Simulation summary

With DFT (PBEsol), we obtain for a cluster of 5 Ta atoms on adsorbate-free tetragonal W2N(001) isostructural with β-Mo2N (most stable structure located, not reacted with the substrate) (remark: the same calculation in r2SCAN+rVV10 missed its lab check; rests on an intact structure that is metastable against reacting with the surface; the surface is metastable, as it has a lower form) an energy gain per atom on clustering of isolated adatoms (positive if clustering is favorable) of 0.78 eV, a reaction energy for cluster(N) → cluster(N−1) + isolated adatom, all adsorbed of 0.95 eV, an energy per atom above the bulk-metal reference of 0.82 eV, a binding energy per atom relative to free atoms (positive = bound) of 8.11 eV and a fragmentation energy into adsorbed clusters of 3 and 2 atoms of 1.95 eV.
With rev-vdW-DF2, we obtain for a 2-atom Ir nanocluster on the Si(100)-(2×1) surface whose dimer atoms are each terminated by one F (lowest-energy configuration found, surface reaction allowed) (remark: the same calculation in r2SCAN+rVV10 missed its lab check; an atom lies within the surface; it reacts with the surface, and a lower structure may well be missing) an energy gain per atom on clustering of isolated adatoms (positive if clustering is favorable) of 0.16 eV, an energy per atom above the bulk-metal reference of 1.35 eV and a binding energy per atom relative to free atoms (positive = bound) of 6.36 eV.
With r²SCAN+rVV10, we obtain for a 3-atom Ni cluster on the bare, p(2×2)-reconstructed Ge(100) surface with buckled dimers (lowest-energy configuration found, surface reaction allowed) (remark: this method missed its lab check; an atom lies within the surface; it reacts with the surface, and a lower structure may well be missing) an energy gain per atom on clustering of isolated adatoms (positive if clustering is favorable) of 0.31 eV, an energy per atom above the bulk-metal reference of 0.59 eV and a binding energy per atom relative to free atoms (positive = bound) of 4.26 eV.
With RPBE, we obtain for a 2-atom Mo cluster on bare TaC(100) (lowest form found, unreacted with the surface) (remark: the same calculation in r2SCAN+rVV10 missed its lab check) an energy gain per atom on clustering of isolated adatoms (positive if clustering is favorable) of 0.98 eV, a reaction energy for cluster(N) → cluster(N−1) + isolated adatom, all adsorbed of 1.96 eV, an energy per atom above the bulk-metal reference of 1.87 eV and a binding energy per atom relative to free atoms (positive = bound) of 3.78 eV.
With DFT (PBEsol), we obtain for a 5-atom Rh cluster on the bare m-HfO2(-111) surface (most stable structure located, not reacted with the substrate) (remark: the same calculation in r2SCAN+rVV10 missed its lab check; rests on an intact structure that is metastable against reacting with the surface) an energy gain per atom on clustering of isolated adatoms (positive if clustering is favorable) of 1.40 eV and a reaction energy for cluster(N) → cluster(N−1) + isolated adatom, all adsorbed of 2.02 eV.
Calculations on Pd_6 on clean α-Al2O3(0001) (most stable structure located, not reacted with the substrate) with DFT (PBEsol) (remark: the same calculation in r2SCAN+rVV10 missed its lab check) yield an energy gain per atom on clustering of isolated adatoms (positive if clustering is favorable) of 1.21 eV, a reaction energy for cluster(N) → cluster(N−1) + isolated adatom, all adsorbed of 1.76 eV, an energy per atom above the bulk-metal reference of 1.53 eV, a binding energy per atom relative to free atoms (positive = bound) of 2.92 eV, a fragmentation energy into adsorbed clusters of 4 and 2 atoms of 2.11 eV and a fragmentation energy into adsorbed clusters of 3 and 3 atoms of 2.89 eV.
With RPBE, we obtain for a 6-atom Ru cluster on bare TiC(100) (lowest form found, unreacted with the surface) (remark: the same calculation in r2SCAN+rVV10 missed its lab check) an energy gain per atom on clustering of isolated adatoms (positive if clustering is favorable) of 1.13 eV, a reaction energy for cluster(N) → cluster(N−1) + isolated adatom, all adsorbed of 2.11 eV, an energy per atom above the bulk-metal reference of 1.09 eV and a binding energy per atom relative to free atoms (positive = bound) of 4.89 eV.
Calculations on Au ad-cluster of 6 atoms on Ta(110) (most stable structure located, not reacted with the substrate) with r²SCAN+rVV10 (remark: this method missed its lab check) yield an energy gain per atom on clustering of isolated adatoms (positive if clustering is favorable) of -0.02 eV, a reaction energy for cluster(N) → cluster(N−1) + isolated adatom, all adsorbed of -0.03 eV, an energy per atom above the bulk-metal reference of -0.92 eV, a binding energy per atom relative to free atoms (positive = bound) of 4.74 eV, a fragmentation energy into adsorbed clusters of 4 and 2 atoms of 0.03 eV and a fragmentation energy into adsorbed clusters of 3 and 3 atoms of 0.05 eV.